Computed values

When tetragonal Cs2 F6 K1 V1 in I4/mmm is calculated with PBE, the net spin moment is 0.20 μB per atom.
When LiCrVSe3 in R-3 is calculated with r²SCAN+rVV10, the mean atomic volume is 17.9 Å3/atom.
We ran r²SCAN, from the elastic constants on MgCN2 in R-3m and found that its vL (polycrystal) is 7.73 km/s, its polycrystalline transverse sound velocity is 3.53 km/s and its ΘD (elastic) is 447 K.
When orthorhombic Al5 Cs2 F17 in Cmmm is calculated with r²SCAN+rVV10, the bulk modulus K is 83 GPa.
We ran r²SCAN+rVV10 on orthorhombic Cl3 Hf1 N3 Ti2 in Aea2 and found that its mean atomic volume is 18.6 Å3/atom.
When orthorhombic Be2 Zr1 in Imma is calculated with r²SCAN, the density is 4.42 g/cm³, the energy relative to competing phases is 48 meV atom⁻¹, the E_coh is 4.59 eV atom⁻¹ and the DOS at the Fermi level is 0.63 per eV per atom. In the lab, Be2 Zr1 (P6/mmm) shows a density of 4.429 g/cm³ (X-ray density).
We ran r²SCAN on Li2BeTeBr2 in R3m and found that its density is 3.55 g/cm³, its energy relative to competing phases is 50 meV atom⁻¹ and its E_coh is 3.25 eV atom⁻¹.
When trigonal As2 Ge1 Mn3 Ni3 in P3m1 is calculated with r²SCAN, the calculated electronic band gap is 0.00 eV.